Simulation summary

interstitial O near the interface of amorphous HfO2 on amorphous In3GaZn2O8, 1.0 Å into the amorphous HfO2 from interface 1, bonded to 1 In + 2 O at charge +2, bonded to 1 Hf + 1 In + 1 Zn at charge -2 by r2SCAN (remark: one site in one model; a metastable level in HSE06; the same calculation in HSE06 missed its lab check) -> transition level above valence band of amorphous In3GaZn2O8 (0/-1) 0.81 eV
substitutional N on an O site near the amorphous Al2O3/amorphous In3GaZn2O8 interface, 0.1 Å into the amorphous In3GaZn2O8 from interface 1, at a site bonded to 1 Al + 1 Ga + 1 In by TASK (remark: one site in one model; the glass itself may hold the carrier; includes a wider rearrangement of the stack; not converged with the cell's size; an unsure charge correction; its depth differs with its charge; the same calculation in HSE06 missed its lab check) -> transition level above valence band of amorphous In3GaZn2O8 (+5/+4) 0.11 eV, transition level above valence band of amorphous In3GaZn2O8 (+4/+3) 0.92 eV